Simulation summary

At the r2SCAN level, an O atom (bonded to 1 In and 2 Ga; 3.98 Å from the defect) at an O vacancy holding one H (charge +1; as H on metal; the missing O was bonded to 1 Ga and 3 Zn; nearest metals Ga at 1.7 Å, Zn at 2.1 Å, Zn at 2.1 Å, Zn at 2.3 Å and Ga at 3.0 Å) in a-In–Ga–Zn–O with cation ratio In:Ga:Zn = 1:3:2 (remark: not checked against measurements; a learned potential made the glass; without the cell's charged background, about 0.2 eV higher per unit of positive charge; with the core hole its sign may differ) shows an O 1s binding energy shift without final-state effects, relative to the O average in the defect-free film of -0.47 eV and a change in the atom's initial-state O 1s binding energy on introducing the defect of 0.06 eV.
At the r²SCAN-D4//ωB97X-D3(BJ) level, the gas-phase dissociative electron attachment e⁻ + HNEt2 → NHEt + C2H5⁻ (parent molecule: diethylamine) (remark: not checked against measurements) shows a thermochemical threshold at 0 K of 3.50 eV.
At the RPBE on r²SCAN geometries level, Co on N's site in Ta4N5 [I4/m] (the lowest of the inequivalent sites, rich limits set by the pure elements or spontaneous vacancies, ignoring other compounds) (remark: not checked against measurements) shows an E_sol(Co), Ta-rich, μ_Co = E_bulk(Co) of 1.18 eV and an E_sol(Co), N-rich, μ_Co = E_bulk(Co) of 2.60 eV.
At the RPBE//rev-vdW-DF2 level, the elementary step Al(CH₃)₂Cl* + * → Al(CH₃)₂* + Cl* on θ-CuAl₂(001) with Al termination shows a reaction barrier measured from the adsorbed reactant of 0.37 eV and a transition-state energy relative to the gas-phase reactant of -0.20 eV.